{"compound": "CaAsN", "space_group": "P21/m", "system": "neutral As vacancy, 48-atom cell", "method": "r2SCAN meta-GGA", "mean outward shift of the defect site's first shell of neighbours [Å]": 0.201, "largest shift of a host atom [Å]": 0.204}
{"compound": "In2Al2P3As", "space_group": "P3m1", "system": "neutral In vacancy (site 2 of 2), 32-atom cell", "method": "DFT (PBEsol)", "largest spin moment on one atom [μB]": 0.327}
{"compound": "Cd4Hg2S3Se3", "space_group": "Pmm2, No. 25", "system": "gold on the cadmium site (AuCd) (site 4 of 4), site fraction 1/8", "method": "r2SCAN meta-GGA", "remark": "doubtful", "lattice constant c [Å]": 17.81}
{"compound": "Ni2AuIn2", "space_group": "P4/mbm", "system": "(101) surface, 12.0 Å film", "method": "r2SCAN meta-GGA", "surface energy [J/m2]": 1.19}
{"compound": "CNi6Zn2", "space_group": "Fm-3m, No. 225", "system": "aluminum on the zinc site (AlZn), site fraction 1/8", "method": "HSE06 hybrid DFT", "density of states within about 0.4 eV of the Fermi level [states/eV per atom]": 0.223}
{"compound": "MgCdSSe", "space_group": "Cm", "system": "(010) surface, 10.4 Å film", "method": "HSE06 hybrid DFT", "mean distance to the nearest neighbour [Å]": 2.476, "distance between the film's outermost nuclei [Å]": 8.936, "shortest distance between two atoms [Å]": 2.358}
{"compound": "HfNi4Ti", "space_group": "F-43m, No. 216", "system": "neutral vacant nickel site (VNi), calculated in a cell of 24 atoms", "method": "MS0", "density of states within about 0.4 eV of the Fermi level [states/eV per atom]": 0.933}
{"compound": "Mg2Zn3Al2", "space_group": "C2/m", "system": "(010) surface, 10.2 Å film", "method": "PBEsol+D3(BJ)", "remark": "doubtful: it includes the strain energy of another functional's geometry", "surface energy [J/m2]": 1.43}